{"formula": "C2H2 adsorbed on the Ir(100) surface", "xc": "detailed balance with unit sticking on RPBE//rev-vdW-DF2", "remark": "the same calculation in rev-vdW-DF2 missed its lab check on binding energies", "desorption rate constant at 200 °C, log10(k/s⁻¹)": -13.8, "desorption rate constant at 300 °C, log10(k/s⁻¹)": -8.4, "desorption rate constant at 400 °C, log10(k/s⁻¹)": -4.6}
{"formula": "an extra Ni atom in amorphous LaAlO3", "case": "charge -1, Fermi level at mid-gap, mean over cells' lowest sites", "xc": "PBEsol on r2SCAN geometries", "remark": "not checked against measurements; a learned potential made the glass; charge or spin leaves the guest in some cells", "incorporation energy with respect to bulk Ni [eV]": 3.33, "insertion energy relative to an isolated Ni atom [eV]": -2.13}
{"formula": "clean InAs(110) surface", "case": "etch step HF(g) → F (on 1 In) + H (on 1 As) (HF splitting its H-F bond, starting over In and As), supercell cross-section 1.57 nm²", "xc": "transition-state theory on r2SCAN+rVV10", "remark": "not checked against measurements", "log10 of the reaction rate per free site in s⁻¹ from the gas phase at 1 Torr and 600 °C": 4.3, "log10 of the forward rate constant (s⁻¹) at 25 °C, starting from the adsorbed reactant": 6.9, "log10 of the forward rate constant (s⁻¹) at 250 °C, starting from the adsorbed reactant": 9.3, "log10 of the forward rate constant (s⁻¹) at 600 °C, starting from the adsorbed reactant": 10.6}
{"formula": "AlCo", "sg": "#221", "case": "compression ∥ [100], all other σij = 0", "xc": "r²SCAN", "remark": "run without spin, though a magnetic state lies lower at the highest stress; past the first instability in r2SCAN", "ε_trans along [010] at ε_axial = −20% [%]": 7.1, "ε_trans along [010] at ε_axial = −22% [%]": 9.2, "ε_trans along [010] at ε_axial = −24% [%]": 11.0, "ε_trans along [010] at ε_axial = −26% [%]": 12.6, "ε_trans along [010] at ε_axial = −28% [%]": 14.7, "ε_trans along [010] at ε_axial = −30% [%]": 16.3}
{"formula": "CH3Cl* dissociating to CH3* + Cl* on Al/Cu-terminated θ-CuAl2(101)", "xc": "optB88-vdW//rev-vdW-DF2", "remark": "not checked against measurements", "reaction energy with each species adsorbed separately [eV]": -1.87}
{"formula": "bare Ru(0001) surface", "case": "C atom (bonded to H, 2 C and Co; C-C 1.42 to 1.43 Å, C-Co 2.09 Å; one of 5 alike) of intact adsorbed CoCp2, adsorbate coverage of 0.99 per nm²", "xc": "r2SCAN ΔSCF on r2SCAN+rVV10 geometries", "remark": "its lab check passed, but had no case like this; may be in another magnetic state; a charge-transfer final state, so the main line may lie higher", "C 1s BE (vs. EF, one-point calibration to experiment) [eV]": 284.20}
{"formula": "amorphous Ga-Zn oxide (Ga:Zn = 1:5)", "case": "Zn atom (with a share of the trapped electrons; neighbours O at 1.92 and 2.07 Å; nearest metal Zn at 2.42 Å; 2.49 Å from the defect) at interstitial H (charge -1; as a hydroxyl; nearest metals Zn at 2.5 Å, Zn at 2.5 Å, Zn at 2.6 Å, Zn at 2.6 Å and Zn at 2.9 Å)", "xc": "LAK on r2SCAN geometries", "remark": "such values missed their lab check; a learned potential made the glass; it may ionize in a larger cell; metals trap two of the electrons, and in HSE06 such forms are almost never as stable as charge +1; includes a lasting rearrangement of the glass", "⁶⁷Zn quadrupolar coupling constant C_Q [MHz]": 37.4, "electric field gradient asymmetry parameter": 0.61}
{"formula": "gas-phase dissociative ionization e⁻ + Zr(GeH3)(NMe2)3 → Zr(NMe2)3⁺ + GeH3 + 2 e⁻", "xc": "r2SCAN-D4//ωB97X-D3(BJ)", "remark": "not checked against measurements", "Eth (thermochemical, 0 K) [eV]": 7.94}
{"formula": "clean cobalt (0001) surface", "case": "ordered monolayer of the carboxylic acid C12H22O2 (R-COOH → RCOO* + ½ H2, R = undec-10-enyl), Γ = 4.76 molecules nm⁻², 1/cell", "xc": "rev-vdW-DF2", "remark": "this kind of calculation missed its lab check; such changes were mostly too negative", "work function change upon coating [eV]": -1.25}
{"formula": "monoclinic (P21/c) Hf0.5Zr0.5O2 with Y on 6.25% of the cation sites and W on 3.12% of the cation sites", "case": "stress-free, one quasi-random Zr15Hf14Y2WO64 cell", "xc": "GGA-PBEsol", "remark": "not checked against measurements", "minimum pseudocubic lattice parameter [Å]": 5.126, "intermediate axis length of the pseudocubic unit cell [Å]": 5.204, "longest edge of the pseudocubic cell [Å]": 5.293}
{"formula": "GaN", "case": "substitutional calcium impurity at the gallium site neighboring a substitutional phosphorus impurity at the nitrogen site (Ca_Ga–P_N), net magnetization 0 μB (q = +1), 1 μB (q = 0), metastable geometry for q = +1", "xc": "r²SCAN", "remark": "it has rearranged away from the named sites; one vibration describes it poorly; from an extrapolated curve; such barriers missed their lab check, and real ones can be far lower", "classical e⁻ capture barrier (CCD curve crossing, q_initial = +1) [eV]": 0.15, "classical hole trapping barrier from configuration-coordinate potential energy curves, defect charge 0 before capture [eV]": 0.82}
{"formula": "C on Si's site near the interface of SiO2 on Si0.75Ge0.25(001) strained to Si", "case": "1.1 Å into the amorphous SiO2 from interface 1, at a site bonded to 4 O, Fermi level at the VBM of Si0.75Ge0.25, against graphite and Si", "xc": "HSE", "remark": "one site in one model; not checked against measurements", "defect formation energy in charge state 0 [eV]": 7.15}
{"formula": "InP", "case": "substitutional nitrogen impurity at the phosphorus site neighboring hydrogen at an interstitial site (N_P–H_i), charge 0, spin 1/2, about C3v symmetry, nucleus: N with 1 H at 1.03 Å and 3 In at 2.23 Å, part of the defect, 3.35 Å from the atom with the most spin", "xc": "HSE", "¹⁴N isotropic hyperfine coupling constant [MHz]": 55.0, "dipolar hyperfine coupling T of ¹⁴N (A∥ = A_iso + 2T) [MHz]": 3.35, "¹⁴N quadrupole coupling constant e²qQ/h [MHz]": 0.03, "Voronoi spin population of the atom [electrons]": 0.062, "s-orbital spin population in the atom's PAW sphere [electrons]": 0.018, "integrated p spin density inside the atomic PAW sphere [electrons]": 0.038}
{"formula": "Ti", "sg": "#194", "case": "close-packed steps, alternately of type A and type B, between (0001) terraces, stepped (0 1 -1 11) face without reconstruction, monolayer steps, 13.8 Å terrace width, two alternating step edges averaged", "xc": "RPBE on rescaled PBEsol geometries", "remark": "the same calculation in r2SCAN+rVV10 missed its lab check", "step formation energy E_step per unit cell along the step [meV]": 195, "step energy per unit length [meV/Å]": 65.8}
{"formula": "MgO", "case": "copper at an interstitial site (Cu_i), q = +2, S = 1/2, n_def = 1 × 10²⁰ cm⁻³, no scattering by free electrons or holes", "xc": "HSE06 (partly with r2SCAN force constants) + T-matrix and Boltzmann transport", "remark": "the same calculation in r2SCAN missed its lab check on dopants that give free carriers; the defect's scattering is probably a little low; leaves out scattering by the defect's spin or reorientation; rough, as an atom is too loosely held to be harmonic", "⟨τph-def⁻¹⟩ at 2 THz [ns⁻¹]": 160, "⟨τph-def⁻¹⟩ at 3 THz [ns⁻¹]": 310, "⟨τph-def⁻¹⟩ at 4 THz [ns⁻¹]": 360, "⟨τph-def⁻¹⟩ at 6 THz [ns⁻¹]": 250, "⟨τph-def⁻¹⟩ at 8 THz [ns⁻¹]": 230, "⟨τph-def⁻¹⟩ at 12 THz [ns⁻¹]": 290}
{"formula": "monoclinic ZrO2", "case": "substitutional chlorine impurity at the oxygen site neighboring a substitutional tantalum impurity at the zirconium site (Cl_O–Ta_Zr), charge -1, spin 1/2, on the O site with 3 Zr at a mean 2.09 Å, about C1 symmetry, nucleus: Zr with 7 O at 2.07 to 2.30 Å, 3.39 Å from the atom with the most spin", "xc": "r2SCAN on HSE06 geometries", "remark": "hardly checked against measurements for such a metal; this charge is never the stable one; the isotropic part lacks core polarization; in a test radical the isotropic part was over 25% off the all-electron value", "⁹¹Zr anisotropic hyperfine coupling constant b (A∥ = a + 2b) [MHz]": 0.61}
{"formula": "gas-phase ligand exchange MoHCp(CO)3 + Al(CH3)3 → Mo(CH3)Cp(CO)3 + AlH(CH3)2", "xc": "PBE0-D3(BJ)//ωB97X-D3(BJ)", "remark": "not checked against measurements", "H(products) − H(reactants) at 298 K [kJ/mol]": 85.6}
{"formula": "the reactant complex of the gas-phase ligand exchange TiH2Br2 + BH3 → TiH3Br + BH2Br", "case": "singlet", "xc": "r2SCAN-D4//ωB97X-D3(BJ)", "remark": "not checked against measurements", "enthalpy minus the summed enthalpies of the isolated reactants, all at 298 K [kJ/mol]": -242.1}
{"formula": "In-Zn-O in the amorphous phase (In:Zn at. ratio 1:3)", "case": "O atom (neighbours Zn at 1.81 Å (which has 3 O), Zn at 1.88 Å (4 O), Zn at 2.06 Å (4 O), Zn at 2.07 Å (4 O); 2.76 Å from the defect) at an O vacancy (charge +2; the missing O was bonded to 1 In and 3 Zn; nearest metals Zn at 2.4 Å, In at 2.4 Å, Zn at 2.5 Å, Zn at 2.7 Å and Zn at 2.9 Å), 1 eV broadening applied, energy calibrant: measured ZnO peak", "xc": "r2SCAN with a full core hole", "remark": "such values missed their lab check; a learned potential made the glass", "oxygen K-edge photoabsorption onset (defined by σ reaching 0.25 Mb) [eV]": 531.69, "normalized first moment of the O K-edge XAS spectrum over 528–548 eV [eV]": 538.67, "photon energy of the 1st of 2 absorption maxima at the oxygen K edge [eV]": 536.1, "E_peak (O K-edge XAS, 2nd of 2 peaks) [eV]": 541.9}
{"formula": "amorphous indium gallium zinc oxide with an atomic ratio of In:Ga:Zn = 1:3:6", "case": "O atom (bonded to 2 Ga and 1 Zn; 2.75 Å from the defect) at interstitial H (charge -1; as a hydroxyl; nearest metals Zn at 2.3 Å, Zn at 2.4 Å, Ga at 2.6 Å, Zn at 2.6 Å and In at 3.0 Å)", "xc": "r²SCAN", "remark": "such values missed their lab check; a learned potential made the glass; metals trap two of the electrons, and in HSE06 such forms are almost never as stable as charge +1; includes a lasting rearrangement of the glass", "C_Q (e²qQ/h) of ¹⁷O [MHz]": 4.83, "electric field gradient asymmetry parameter": 0.65}
{"formula": "beta-Ga2O3", "sg": "C2/m", "case": "Ca on Ga's site next to a vacancy of O, charge 0, spin 1/2, on the O site with 3 Ga at a mean 1.91 Å and the Ga site with 6 O at a mean 2.00 Å, about C1 symmetry, nucleus: O with 4 Ga at 1.86 to 2.07 Å, 1.86 Å from the atom with the most spin", "xc": "r2SCAN on HSE06 geometries", "remark": "this charge is never the stable one; in a test radical the isotropic part was over 25% off the all-electron value", "isotropic ¹⁷O HFCC [MHz]": -35.8, "¹⁷O anisotropic HFCC A_aniso (A∥ = A_iso + 2A_aniso) [MHz]": -7.30}
{"formula": "AlSc", "sg": "#221", "case": "vacancy-assisted ruthenium migration, Al sublattice, paired with V_Al, rich limits at the elemental references or the onset of spontaneous vacancy formation, other compounds not considered", "xc": "PBEsol on r2SCAN geometries", "remark": "the same calculation in r2SCAN missed its lab check; the whole cell distorts, so it may depend on the cell's size; an upper bound; diffusion in real samples may be far faster", "diffusion activation energy at the equilibrium vacancy concentration under Sc-rich conditions [eV]": 3.19, "diffusion activation energy at the equilibrium vacancy concentration under Al-rich conditions [eV]": 4.12}
{"formula": "amorphous In-Ga-Zn oxide (In:Ga:Zn = 1:4:1)", "case": "O atom (bonded to 1 In and 2 Ga; 2.60 Å from the defect) at an O vacancy holding one H (charge -1; as H on metal; the missing O was bonded to 2 Ga and 1 Zn; nearest metals Zn at 1.6 Å, Ga at 1.7 Å, Ga at 1.9 Å, Ga at 3.2 Å and Ga at 3.2 Å)", "xc": "HSE06 on r2SCAN geometries", "remark": "such values missed their lab check; a learned potential made the glass; metals trap two of the electrons, and in HSE06 such forms are almost never as stable as charge +1", "C_Q (e²qQ/h) of ¹⁷O [MHz]": 2.97}
{"formula": "amorphous Si2N2O slab with 1.7 NH2/nm², 3.4 OH/nm² and 3.4 NH/nm² on its surface", "case": "C atom (bonded to 3 H and Al; one of 2 alike) of intact adsorbed AlMe2Cl, adsorbate coverage of 0.85 per nm²", "xc": "PBEsol ΔSCF on r2SCAN+rVV10 geometries", "remark": "not checked against measurements; one small patch, and a learned potential made the glass; the surface is metastable, as it has a lower form", "C 1s XPS chemical shift vs. gas-phase Al(CH3)2Cl (its C bonded to 3 H and Al) [eV]": -1.98}